Task: estimate the r²SCAN with HSE06 band edges result for interstitial Ge in α-quartz germanium dioxide (remark: further charges may be stable).
Answer: mean energy of the phonons coupled to electron capture by a center of charge +4 37 meV, lower bound on the HR factor for electron capture at charge +4 29.5 and classical electron capture barrier for charge state +4 1.80 eV